Ca4AsSe2Cl [I4/mmm] by r²SCAN+rVV10 → energy above hull (E_hull) 3 meV/atom, atomization energy per atom 4.49 eV per atom, crystal density 3.47 g/cm³